Simulation summary

formula, system, theory, shortest adsorbate-to-substrate O–Rh bond distance [Å]
chemisorbed O atom on acac-modified Rh(111) (ligand density 1.3 nm⁻²), "1.57 nm² cell, acac: acetylacetonate", rev-vdW-DF2, 2.00